crystal, space group, theory, colour CIELAB (L*), colour CIELAB (a*), colour CIELAB (b*), colour CIELAB (C*)
Sc2SnO2, I4/mmm, r2SCAN, 67, 0.00, 5, 5
Sc3Mg3Pd2, P-62m, r2SCAN, 83, 0.00, 9, 9
Ca3Ni4Ga2, C2/m, r2SCAN, 78, 3, 1, 3
Ca2ZnIn, P4/mmm, r2SCAN, 79, 4, -2, 4
Zr8Cu, I4/mmm, r2SCAN, 79, 5, 1, 5
Ru2ZrAl, P4/mmm, r2SCAN, 74, 0.00, -5, 5
Sr2CaMg3Sn4, P-4m2, r2SCAN, 75, -1, -4, 4
WRh4Pt4, P1, r2SCAN, 88, 0.00, 1, 1